Compound	Symmetry	Case	Method	Remark	Cleaving energy [J m-2]
monoclinic MoTe2	-	2D slab, 1 layer thick	LDA	-	0.33
alpha-OSn	No. 129	2D slab, 2 ML	LDA	-	0.49
PtS2	P-3m1	sheet, 3 layers	PBE	doubtful: it includes the strain energy of another functional's geometry	-0.16
SSb4SeTe4	No. 8	2D slab, 1 layer thick	PBE+D3(BJ)	-	0.46
graphite (C)	No. 194	2D slab, 2 ML	rev-vdW-DF2	-	0.39
BeS2Sn	No. 8	2D slab, 1 layer thick	PBE+D3(BJ)	-	0.40
MoTe4Ti	No. 12	2D slab, 1 layer thick	rev-vdW-DF2	-	0.41
PtSe4Sn	No. 12	2D slab, 2 ML	PBE+D3(BJ)	-	0.44
Br4Nb2S3Se	No. 8	2D slab, 1 layer thick	PBE+D3(BJ)	-	0.28
Bi2InSbSe3Te3	No. 8	2D slab, 2 ML	PBE+D3(BJ)	-	0.42
AlCl3	No. 12	2D slab, 3 ML	r²SCAN+D3(BJ)	-	0.20
SSb2Te2	No. 160	2D slab, 2 ML	PBE+D3(BJ)	-	0.54
black As	-	2D slab, 3 ML	optB88-vdW	-	0.48
As2Br2PtTa	No. 6	2D slab, 1 layer thick	PBE+D3(BJ)	-	0.44
In8S3Se5	No. 8	2D slab, 1 layer thick	PBE+D3(BJ)	-	0.30
SeTeW	No. 164	2D slab, 4 ML	PBE+D3(BJ)	-	0.69